With PET-MAD-S 1.6 (machine-learned potential), we obtain for CsPbBr3 in P4/mbm (-2% uniaxial strain along [100]) an E_strain of 0.932 meV/atom and an applied uniaxial stress (σ > 0 for tension) of -0.355 GPa.
With PET-OMat-S (machine-learned potential), we obtain for Pt8Sn in I4/mmm (+1.6% biaxial strain in the (110) plane) an E_strain of 2.116 meV/atom and a mean in-plane stress (negative in compression) of 1.208 GPa.
Calculations on Y4Ir7Pb6 in Im-3m (+0.5% uniaxial strain along [001]) with PET-MAD-S 1.6 (machine-learned potential) yield an E_strain of 0.243 meV/atom and an applied uniaxial stress (σ > 0 for tension) of 0.809 GPa.
Calculations on Zn2OCl2 in Fddd (+1.5% uniaxial strain along [001], other dimensions held) with PBEsol yield an E_strain of 1.554 meV/atom and an applied uniaxial stress (σ > 0 for tension) of 2.124 GPa.